We ran a collision-limit estimate on CCSD(T)//PBE0-D3(BJ) on the gas-phase reaction Hf(OMe)3(OtBu) → Hf(OMe)3 + OtBu (remark: not checked against measurements) and found that its log10 of an upper bound on the high-pressure rate constant in s⁻¹ (200 °C) is -36.1, its log10 of an upper bound on the high-pressure rate constant in s⁻¹ (300 °C) is -26.2 and its log10 of an upper bound on the high-pressure rate constant in s⁻¹ (400 °C) is -19.2.
We ran a collision-limit estimate on r²SCAN-D4//PBE0-D3(BJ) on the gas-phase reaction AlCl3(py) → AlCl3 + pyridine (py: pyridine) (remark: not checked against measurements) and found that its log10 of an upper bound on the high-pressure rate constant in s⁻¹ (200 °C) is -0.5 and its log10 of an upper bound on the high-pressure rate constant in s⁻¹ (300 °C) is 2.8.